When the elementary step CH$_{3}$CH$_{2}$CH$_{2}$* + * → CH$_{3}$CHCH$_{2}$* + H* on tetragonal MoSi$_{2}$(112) with Si termination is calculated with harmonic transition-state theory on r2SCAN+rVV10//rev-vdW-DF2 (remark: the same calculation in rev-vdW-DF2 missed its lab check on barriers; the barrier may be too low, as DFT didn't follow the whole path), the log10 of the forward rate constant in s⁻¹ (200 °C) is -4.7, the log10 of the forward rate constant in s⁻¹ (300 °C) is -1.5, the log10 of the forward rate constant in s⁻¹ (400 °C) is 0.7 and the log10 of the backward rate constant in s⁻¹ (300 °C, per site at unit coverages) is -0.1. We ran harmonic transition-state theory on optB88-vdW//rev-vdW-DF2 on the bond scission of adsorbed HCOOH that gives COOH* and H* on cobalt (0001) (remark: the same calculation in rev-vdW-DF2 missed its lab check on barriers; the barrier may be far too high, as the path may not begin at the reactant's lowest pose) and found that its log10 of the forward rate constant in s⁻¹ (200 °C) is 7.8, its log10 of the forward rate constant in s⁻¹ (300 °C) is 8.5, its log10 of the forward rate constant in s⁻¹ (400 °C) is 9.1, its log10 of the backward rate constant in s⁻¹ (300 °C, per site at unit coverages) is 5.2 and its log10 of the reaction probability per collision from the gas (300 °C) is -2.1. When the reaction (Cp)* → CHCHCHCHCH* on Si-terminated PtSi(011) (axes b < a < c) is calculated with harmonic transition-state theory on rev-vdW-DF2 (remark: this method missed its lab check on barriers), the log10 of the forward rate constant in s⁻¹ (200 °C) is -4.5, the log10 of the forward rate constant in s⁻¹ (300 °C) is -1.2, the log10 of the forward rate constant in s⁻¹ (400 °C) is 1.1 and the log10 of the backward rate constant in s⁻¹ (300 °C) is 0.2. We ran harmonic transition-state theory on rev-vdW-DF2 on Mo(OH)* decomposition to MoO* + H* over Mo/N-terminated β-Mo$_{2}$N(001) (remark: this method missed its lab check on barriers) and found that its log10 of the forward rate constant in s⁻¹ (200 °C) is 0.9, its log10 of the forward rate constant in s⁻¹ (300 °C) is 2.7, its log10 of the forward rate constant in s⁻¹ (400 °C) is 4.0 and its log10 of the backward rate constant in s⁻¹ (300 °C, per site at unit coverages) is -1.0. When the reaction RhF3* → RhF2* + F* on Rh(111) is calculated with harmonic transition-state theory on optB88-vdW//rev-vdW-DF2 (remark: the same calculation in rev-vdW-DF2 missed its lab check on barriers; the saddle is mainly another motion than the bond's breaking), the log10 of the forward rate constant in s⁻¹ (200 °C) is 7.8, the log10 of the forward rate constant in s⁻¹ (300 °C) is 8.6, the log10 of the forward rate constant in s⁻¹ (400 °C) is 9.2 and the log10 of the backward rate constant in s⁻¹ (300 °C, per site at unit coverages) is 7.8. When the reaction TiF3* → TiF2* + F* on Al-terminated Al3Ti(110) is calculated with harmonic transition-state theory on rev-vdW-DF2 (remark: this method missed its lab check on barriers), the log10 of the forward rate constant in s⁻¹ (200 °C) is 6.2, the log10 of the forward rate constant in s⁻¹ (300 °C) is 7.4, the log10 of the forward rate constant in s⁻¹ (400 °C) is 8.3 and the log10 of the backward rate constant in s⁻¹ (300 °C, per site at unit coverages) is 10.9. We ran harmonic transition-state theory on optB88-vdW//rev-vdW-DF2 on Ir–F bond scission in IrF* to give Ir* and F* on H-modified Ir(211) (5.5 H adatoms per nm²) (surface cell area 1.09 nm²) (remark: the same calculation in rev-vdW-DF2 missed its lab check on clean surfaces' barriers) and found that its log10 of the forward rate constant in s⁻¹ (200 °C) is 1.2, its log10 of the forward rate constant in s⁻¹ (300 °C) is 3.1, its log10 of the forward rate constant in s⁻¹ (400 °C) is 4.5 and its log10 of the backward rate constant in s⁻¹ (300 °C, per site at unit coverages) is 11.8. When Al(C2H5)Cl2* → AlCl2* + C2H5* on Al/Sc-terminated Al3Sc(111) is calculated with harmonic transition-state theory on optB88-vdW//rev-vdW-DF2 (remark: the same calculation in rev-vdW-DF2 missed its lab check on barriers), the log10 of the forward rate constant in s⁻¹ (200 °C) is 2.9, the log10 of the forward rate constant in s⁻¹ (300 °C) is 4.4, the log10 of the forward rate constant in s⁻¹ (400 °C) is 5.6, the log10 of the backward rate constant in s⁻¹ (300 °C, per site at unit coverages) is 7.2 and the log10 of the reaction probability per collision from the gas (300 °C) is 0.0. We ran harmonic transition-state theory on optB88-vdW//rev-vdW-DF2 on the bond scission of adsorbed CH$_{3}$N(C)CH$_{3}$ that gives CH$_{3}$N(C)CH$_{2}$* and H* on copper (111) (remark: the same calculation in rev-vdW-DF2 missed its lab check on barriers) and found that its log10 of the forward rate constant in s⁻¹ (200 °C) is -4.1, its log10 of the forward rate constant in s⁻¹ (300 °C) is -1.3, its log10 of the forward rate constant in s⁻¹ (400 °C) is 0.7 and its log10 of the backward rate constant in s⁻¹ (300 °C, per site at unit coverages) is 8.4. When the reaction AlO* → Al* + O* on Ru(0001) is calculated with harmonic transition-state theory on rev-vdW-DF2 (remark: this method missed its lab check on barriers), the log10 of the forward rate constant in s⁻¹ (200 °C) is 8.6, the log10 of the forward rate constant in s⁻¹ (300 °C) is 9.3, the log10 of the forward rate constant in s⁻¹ (400 °C) is 9.8 and the log10 of the backward rate constant in s⁻¹ (300 °C, per site at unit coverages) is 8.3. We ran harmonic transition-state theory on r2SCAN+rVV10//rev-vdW-DF2 on the reaction CHCHCHCHCCHCHCH* → CHCHCHCHC* + CHCHCH* on Al-terminated θ-CuAl2(001) (remark: the same calculation in rev-vdW-DF2 missed its lab check on barriers; the surface itself rearranges) and found that its log10 of the forward rate constant in s⁻¹ (200 °C) is -2.3, its log10 of the forward rate constant in s⁻¹ (300 °C) is 0.4, its log10 of the forward rate constant in s⁻¹ (400 °C) is 2.2 and its log10 of the backward rate constant in s⁻¹ (300 °C, per site at unit coverages) is 1.3. When the reaction NiCp(NO)* + H* → Ni(NO)* + CpH* on Al/Ni-terminated NiAl(110) is calculated with harmonic transition-state theory on r2SCAN+rVV10//rev-vdW-DF2 (remark: the same calculation in rev-vdW-DF2 missed its lab check on barriers; the saddle is only one stage's, and another may be higher; DFT didn't follow the whole path), the log10 of the forward rate constant in s⁻¹ (200 °C, per site at unit coverages) is -13.3, the log10 of the forward rate constant in s⁻¹ (300 °C, per site at unit coverages) is -8.5, the log10 of the forward rate constant in s⁻¹ (400 °C, per site at unit coverages) is -5.1 and the log10 of the backward rate constant in s⁻¹ (300 °C, per site at unit coverages) is 6.3. We ran harmonic transition-state theory on RPBE//rev-vdW-DF2 on the reaction Ti(C$_{2}$H$_{5}$)F$_{3}$* + H* → TiF$_{3}$* + C$_{2}$H$_{6}$* on Al-terminated γ-TiAl(110) (remark: a much lower path may exist) and found that its log10 of the forward rate constant in s⁻¹ (200 °C, per site at unit coverages) is 3.0, its log10 of the forward rate constant in s⁻¹ (300 °C, per site at unit coverages) is 4.9 and its log10 of the forward rate constant in s⁻¹ (400 °C, per site at unit coverages) is 6.3. When MoO$_{2}$Br$_{2}$* dissociation to MoO$_{2}$Br* + Br* on H/Mo(110) with 10.7 H atoms/nm² (surface cell area 1.12 nm²) is calculated with harmonic transition-state theory on RPBE//rev-vdW-DF2 (remark: it may split as it lands; the layer rearranges into a higher form than its reference, and a lower one may exist; may be too fast, as any rise to the separated fragments isn't counted), the log10 of the forward rate constant in s⁻¹ (200 °C) is 11.2, the log10 of the forward rate constant in s⁻¹ (300 °C) is 11.5 and the log10 of the forward rate constant in s⁻¹ (400 °C) is 11.7. When the reaction Ta(CH3)3Cl* + AlH(CH3)2Cl* → Ta(CH3)4Cl* + AlH(CH3)Cl* on Al-terminated Al3Ta(110) is calculated with harmonic transition-state theory on r2SCAN+rVV10//rev-vdW-DF2 (remark: the same calculation in rev-vdW-DF2 missed its lab check on barriers; close to its periodic image, so may depend on the cell's size), the log10 of the forward rate constant in s⁻¹ (200 °C, per site at unit coverages) is -10.5, the log10 of the forward rate constant in s⁻¹ (300 °C, per site at unit coverages) is -6.7, the log10 of the forward rate constant in s⁻¹ (400 °C, per site at unit coverages) is -4.1 and the log10 of the backward rate constant in s⁻¹ (300 °C, per site at unit coverages) is -0.6. We ran harmonic transition-state theory on r2SCAN+rVV10//rev-vdW-DF2 on the reaction RuH* + H* → Ru* + H2* on Al-terminated RuAl(100) (remark: the same calculation in rev-vdW-DF2 missed its lab check on barriers; the saddle is only one stage's, and another may be higher; DFT didn't follow the whole path) and found that its log10 of the forward rate constant in s⁻¹ (200 °C, per site at unit coverages) is 8.5, its log10 of the forward rate constant in s⁻¹ (300 °C, per site at unit coverages) is 9.9 and its log10 of the forward rate constant in s⁻¹ (400 °C, per site at unit coverages) is 10.9. We ran harmonic transition-state theory on rev-vdW-DF2 on the reaction SiHN(C(CH3)(NCH3))(CH3)* → Me-amd* + SiH* on Co/Si-terminated CoSi(100) (Me-amd: N,N'-dimethylacetamidinate) (remark: this method missed its lab check on barriers) and found that its log10 of the forward rate constant in s⁻¹ (200 °C) is 12.3, its log10 of the forward rate constant in s⁻¹ (300 °C) is 12.4, its log10 of the forward rate constant in s⁻¹ (400 °C) is 12.5 and its log10 of the backward rate constant in s⁻¹ (300 °C, per site at unit coverages) is 9.0. When the elementary step Ta(CH$_{3}$O)* + H* → Ta* + CH$_{3}$OH* on TaSi$_{2}$(10$\bar{1}$2) with Si termination is calculated with harmonic transition-state theory on rev-vdW-DF2 (remark: this method missed its lab check on barriers; the saddle is only one stage's, and another may be higher; DFT didn't follow the whole path), the log10 of the forward rate constant in s⁻¹ (200 °C, per site at unit coverages) is -13.2, the log10 of the forward rate constant in s⁻¹ (300 °C, per site at unit coverages) is -8.7, the log10 of the forward rate constant in s⁻¹ (400 °C, per site at unit coverages) is -5.6 and the log10 of the backward rate constant in s⁻¹ (300 °C, per site at unit coverages) is 12.2. When the surface reaction C$_{2}$H$_{5}$(a) → C$_{2}$H$_{4}$(a) + H(a) on the Si termination of TiSi(210) (unit cell axes b < c < a) is calculated with harmonic transition-state theory on optB88-vdW//rev-vdW-DF2 (remark: the same calculation in rev-vdW-DF2 missed its lab check on barriers), the log10 of the forward rate constant in s⁻¹ (200 °C) is 7.5, the log10 of the forward rate constant in s⁻¹ (300 °C) is 8.5, the log10 of the forward rate constant in s⁻¹ (400 °C) is 9.2 and the log10 of the backward rate constant in s⁻¹ (300 °C, per site at unit coverages) is 10.7. When the elementary step MoCl$_{4}$(ads) + Si(ads) → MoCl$_{3}$(ads) + SiCl(ads) on the Si-terminated (110) surface of Mo$_{3}$Si is calculated with harmonic transition-state theory on RPBE//rev-vdW-DF2, the log10 of the forward rate constant in s⁻¹ (200 °C, per site at unit coverages) is 8.6, the log10 of the forward rate constant in s⁻¹ (300 °C, per site at unit coverages) is 9.4, the log10 of the forward rate constant in s⁻¹ (400 °C, per site at unit coverages) is 9.9 and the log10 of the backward rate constant in s⁻¹ (300 °C, per site at unit coverages) is 3.9. When the reaction Al(acac)* → Al* + acac* on Al/Ir-terminated IrAl(110) (acac: acetylacetonate) is calculated with harmonic transition-state theory on optB88-vdW//rev-vdW-DF2 (remark: the same calculation in rev-vdW-DF2 missed its lab check on barriers), the log10 of the forward rate constant in s⁻¹ (200 °C) is -13.6, the log10 of the forward rate constant in s⁻¹ (300 °C) is -9.1, the log10 of the forward rate constant in s⁻¹ (400 °C) is -5.9 and the log10 of the backward rate constant in s⁻¹ (300 °C, per site at unit coverages) is 6.0. When the reaction Ti(CH3CH(CH3)O)3* → Ti(CH3CH(CH3)O)2* + CH3CH(CH3)O* on N/Ti-terminated TiN(100) is calculated with harmonic transition-state theory on optB88-vdW//rev-vdW-DF2 (remark: the same calculation in rev-vdW-DF2 missed its lab check on barriers), the log10 of the forward rate constant in s⁻¹ (200 °C) is -2.3, the log10 of the forward rate constant in s⁻¹ (300 °C) is 0.1, the log10 of the forward rate constant in s⁻¹ (400 °C) is 1.7 and the log10 of the backward rate constant in s⁻¹ (300 °C, per site at unit coverages) is 7.3. We ran harmonic transition-state theory on rev-vdW-DF2 on the reaction AlH2(acac)* → AlH2* + acac* on Al/Rh-terminated RhAl(110) (acac: acetylacetonate) (remark: this method missed its lab check on barriers; the barrier may be too low, as DFT didn't follow the whole path) and found that its log10 of the forward rate constant in s⁻¹ (200 °C) is -25.0, its log10 of the forward rate constant in s⁻¹ (300 °C) is -18.3, its log10 of the forward rate constant in s⁻¹ (400 °C) is -13.6, its log10 of the backward rate constant in s⁻¹ (300 °C, per site at unit coverages) is -4.6 and its log10 of the reaction probability per collision from the gas (300 °C) is -8.5. We ran harmonic transition-state theory on r2SCAN+rVV10//rev-vdW-DF2 on the reaction WCl2* + H* → WCl* + HCl* on W(110) (remark: the same calculation in rev-vdW-DF2 missed its lab check on barriers; only an estimate, as no saddle converged) and found that its log10 of the forward rate constant in s⁻¹ (200 °C, per site at unit coverages) is -16.5, its log10 of the forward rate constant in s⁻¹ (300 °C, per site at unit coverages) is -10.9, its log10 of the forward rate constant in s⁻¹ (400 °C, per site at unit coverages) is -6.9 and its log10 of the backward rate constant in s⁻¹ (300 °C, per site at unit coverages) is 9.8. We ran harmonic transition-state theory on optB88-vdW//rev-vdW-DF2 on the surface reaction Ti(CH$_{3}$)$_{2}$_ads + H_ads → Ti(CH$_{3}$)_ads + CH$_{4}$_ads on Si-terminated C54-TiSi$_{2}$(111) (remark: the same calculation in rev-vdW-DF2 missed its lab check on barriers; a lower path, on which other bonds change too, may exist) and found that its log10 of the forward rate constant in s⁻¹ (200 °C, per site at unit coverages) is 4.3, its log10 of the forward rate constant in s⁻¹ (300 °C, per site at unit coverages) is 5.9, its log10 of the forward rate constant in s⁻¹ (400 °C, per site at unit coverages) is 7.1 and its log10 of the backward rate constant in s⁻¹ (300 °C, per site at unit coverages) is -1.5. We ran harmonic transition-state theory on RPBE//rev-vdW-DF2 on the fragmentation of Ni(111)-bound SiN(C(CH$_{3}$)(NCH$_{3}$))(CH$_{3}$) into adsorbed atomic silicon and adsorbed N,N'-dimethylacetamidinate (Me-amd) (Me-amd: N,N'-dimethylacetamidinate) and found that its log10 of the forward rate constant in s⁻¹ (200 °C) is 4.0, its log10 of the forward rate constant in s⁻¹ (300 °C) is 5.5, its log10 of the forward rate constant in s⁻¹ (400 °C) is 6.5 and its log10 of the backward rate constant in s⁻¹ (300 °C, per site at unit coverages) is 10.7.